Na5Zr2F13 (sodium zirconium fluoride) in C2/m
functional: r2SCAN shifted to the HSE06 gap
onset of direct absorption at 1 per μm: 8.89 eV
calculated onset above band gap: 0.30 eV
onset of direct absorption at 10 per μm: 9.20 eV
direct absorption at 589 nm: 0.00 per μm
efficiency of an ideal solar cell 0.5 μm thick by direct absorption: 0.0 %

KBeP (potassium beryllium phosphide) in Pnma
functional: r2SCAN shifted to the HSE06 gap
onset of direct absorption at 1 per μm: 3.16 eV
calculated onset above band gap: 0.37 eV
onset of direct absorption at 10 per μm: 3.20 eV
direct absorption at 589 nm: 0.00 per μm
efficiency of an ideal solar cell 0.5 μm thick by direct absorption: 3.4 %

ZrWMoO8 (zirconium tungsten molybdenum oxide) in P3m1
functional: r2SCAN+rVV10 shifted to the HSE06 gap
onset of direct absorption at 1 per μm: 4.87 eV
calculated onset above band gap: 0.11 eV
onset of direct absorption at 10 per μm: 5.21 eV
direct absorption at 589 nm: 0.00 per μm
efficiency of an ideal solar cell 0.5 μm thick by direct absorption: 0.0 %

NiAsO3 in P1
functional: r2SCAN+U shifted to the HSE06 gap
onset of direct absorption at 1 per μm: 4.37 eV
calculated onset above band gap: 0.21 eV
onset of direct absorption at 10 per μm: 4.44 eV
direct absorption at 589 nm: 0.00 per μm
efficiency of an ideal solar cell 0.5 μm thick by direct absorption: 0.0 %

α-NiMoO4 in C2/m
functional: r2SCAN+U shifted to the HSE06 gap
onset of direct absorption at 1 per μm: 4.26 eV
calculated onset above band gap: 0.19 eV
onset of direct absorption at 10 per μm: 4.50 eV
direct absorption at 589 nm: 0.00 per μm
efficiency of an ideal solar cell 0.5 μm thick by direct absorption: 0.0 %

Rb2PdF6 in P63mc
functional: r2SCAN shifted to the HSE06 gap
onset of direct absorption at 1 per μm: 4.70 eV
calculated onset above band gap: 0.02 eV
onset of direct absorption at 10 per μm: 6.35 eV
direct absorption at 589 nm: 0.00 per μm
efficiency of an ideal solar cell 0.5 μm thick by direct absorption: 0.0 %

NaBa2CeF8 in I-4m2
functional: r2SCAN+U shifted to the HSE06 gap
onset of direct absorption at 1 per μm: 6.26 eV
calculated onset above band gap: 1.56 eV
onset of direct absorption at 10 per μm: 10.02 eV
direct absorption at 589 nm: 0.00 per μm
efficiency of an ideal solar cell 0.5 μm thick by direct absorption: 0.0 %

TaF5 (tantalum fluoride) in Cc
functional: r2SCAN+rVV10 shifted to the HSE06 gap
onset of direct absorption at 1 per μm: 8.00 eV
calculated onset above band gap: 0.09 eV
onset of direct absorption at 10 per μm: 8.42 eV
direct absorption at 589 nm: 0.00 per μm
efficiency of an ideal solar cell 0.5 μm thick by direct absorption: 0.0 %

C9H13AgBr2N4S in P-1
functional: r2SCAN+rVV10 shifted to the HSE06 gap
onset of direct absorption at 1 per μm: 4.17 eV
calculated onset above band gap: 0.04 eV
onset of direct absorption at 10 per μm: 4.29 eV
direct absorption at 589 nm: 0.00 per μm
efficiency of an ideal solar cell 0.5 μm thick by direct absorption: 0.0 %

C12H24Al2F12N24Zn3 in R-3
functional: r2SCAN+rVV10 shifted to the HSE06 gap
onset of direct absorption at 1 per μm: 5.63 eV
calculated onset above band gap: 0.04 eV
onset of direct absorption at 10 per μm: 5.73 eV
direct absorption at 589 nm: 0.00 per μm
efficiency of an ideal solar cell 0.5 μm thick by direct absorption: 0.0 %

NaTlCaCl6 in P-31c
functional: r2SCAN+rVV10 shifted to the HSE06 gap
onset of direct absorption at 1 per μm: 3.69 eV
calculated onset above band gap: 0.03 eV
onset of direct absorption at 10 per μm: 3.92 eV
direct absorption at 589 nm: 0.00 per μm
efficiency of an ideal solar cell 0.5 μm thick by direct absorption: 0.6 %

C16H24N6O22 in P-1
functional: r2SCAN+rVV10 shifted to the HSE06 gap
onset of direct absorption at 1 per μm: 3.96 eV
calculated onset above band gap: 0.02 eV
onset of direct absorption at 10 per μm: 4.55 eV
direct absorption at 589 nm: 0.00 per μm
efficiency of an ideal solar cell 0.5 μm thick by direct absorption: 0.0 %